Simulation summary

Calculations on InAgCl4 (space group C2/m) with LDA yield a min. optical phonon freq. at Γ (imag. as negative) of 36.52 1/cm.
Calculations on RuCuAl (space group F-43m) (-1.5% biaxial strain in the (111) plane) with PET-MAD-S 1.6 (machine-learned potential) yield a strain energy per atom of 0.690 meV/atom and a mean in-plane stress σ_∥ (positive = tensile) of -0.512 GPa.